Computed values

According to rev-vdW-DF2//r2SCAN+rVV10, HF adsorbed on α-cristobalite SiO2(101) with a mixed termination of 2.4 trimethylsiloxy and 2.4 OH nm⁻² (intact molecule, surface coverage 0.61 nm^-2) (remark: not checked against measurements; one of several forms of this termination) has an adsorption energy, defined as E(adsorbate/surface) − E(surface) − E(free adsorbate) of -0.63 eV.